Computed values

Fe$_2$H$_{10}$Mg$_2$Mn (P1) by r²SCAN => bulk modulus 72 GPa
CsGa2RuO6 (Cmcm) by r2SCAN+rVV10 => bulk modulus 66 GPa